{"formula": "pristine Cu(111)", "case": "ordered monolayer of the carboxylic acid C5H10O2 (R-COOH → RCOO* + ½ H2, R = butyl), packing density 4.55 molecules/nm², 1 per supercell", "xc": "BEEF-vdW on rev-vdW-DF2 geometries", "remark": "not checked against measurements", "reaction energy per molecule (from the uncoated surface and the gas, negative if favourable) [eV]": -0.65, "work function of the uncoated surface [eV]": 4.97}
{"formula": "(0001) face of α-quartz (SiO₂) carrying 9.7 geminal silanol groups per square nanometre", "case": "ordered monolayer of the aminosilane C6H17NSi (O-H* + R-SiMe2(NMe2) → O-SiMe2R* + HNMe2, R = ethyl), packing density 1.95 molecules/nm², 2 per supercell", "xc": "optB88-vdW on rev-vdW-DF2 geometries", "remark": "not checked against measurements", "reaction energy per molecule (from the uncoated surface and the gas, negative if favourable) [eV]": -0.96}
{"formula": "bare (111) surface of Cu₂O", "case": "ordered monolayer of the phosphonic acid C18H39O3P (R-PO(OH)2 → RPO3H* + H*, R = octadecyl, H* on a surface anion), packing density 3.23 molecules/nm², 1 per supercell", "xc": "r2SCAN+rVV10 on rev-vdW-DF2 geometries", "remark": "not checked against measurements; a non-stoichiometric surface may be more stable; includes a rearrangement of the surface", "reaction energy per molecule (from the uncoated surface and the gas, negative if favourable) [eV]": -3.67}
{"formula": "pristine W(110)", "case": "ordered monolayer of the phosphonic acid C12H24F3O3P (R-PO(OH)2 → RPO3H* + ½ H2, R = 12,12,12-trifluorododecyl), packing density 4.04 molecules/nm², 2 per supercell", "xc": "rev-vdW-DF2", "remark": "not checked against measurements", "reaction energy per molecule (from the uncoated surface and the gas, negative if favourable) [eV]": -3.65, "reaction energy per area (from the uncoated surface and the gas, negative if favourable) [eV/nm²]": -14.7, "work function of the uncoated surface [eV]": 5.12}